Calculated properties

Calculations on Ba3Ti3O6(BO3)2 (P-62m) with r²SCAN, of the electrons alone, at long wavelengths yield a birefringence of 0.176 and a refractive index of 2.142.
With r²SCAN+U, we obtain for MoO<sub>6</sub>V<sub>3</sub> (R3, #146) (remark: without LO-TO splitting) a top optical phonon of 655 cm-1.
With r2SCAN, we obtain for Al<sub>3</sub>La<sub>3</sub>O<sub>12</sub>Sc<sub>2</sub>(211) (Ia-3d, #230) (remark: may be polar) a surface energy of 1.70 J/m2.
With r2SCAN, we obtain for CRe<sub>2</sub>Ta<sub>3</sub>Ti (Fd-3m, #227) a bulk modulus of 277 GPa.
With r²SCAN+rVV10, from the optical spectrum, we obtain for bismuth antimonide (R-3m, #166) a plasma energy of the free electrons of 2.10 eV.
Calculations on Cu<sub>2</sub>GeHI<sub>3</sub>Si (P3m1, #156) with HSE06+D3 yield an energy of formation of -0.13 eV/atom.
With r2SCAN, we obtain for Au4Be3 (I4/mmm) an energy of formation of -0.12 eV/atom.
Calculations on CaInO<sub>2</sub> (P4/mmm, #123) with r2SCAN yield a net moment of 0.00 μB/atom.